{"compound": "beta-HfNBr", "space_group": "R-3m, no. 166", "method": "HSE06", "calculated min. direct gap [eV]": 3.48}
{"compound": "cubic YLiCs2I6", "space_group": "Fm-3m, no. 225", "method": "HSE06", "calculated min. direct gap [eV]": 3.98}
{"compound": "orthorhombic TiK2O3", "space_group": "Cmcm, no. 63", "method": "HSE06", "calculated min. direct gap [eV]": 5.28, "volumetric mass density [g cm⁻³]": 3.02, "energy relative to the most stable decomposition products [meV/atom]": -33, "observed": "density 3.1 g/cm³"}
{"compound": "cubic LuKCs2Cl6", "space_group": "Fm-3m, no. 225", "method": "HSE06", "calculated min. direct gap [eV]": 6.67}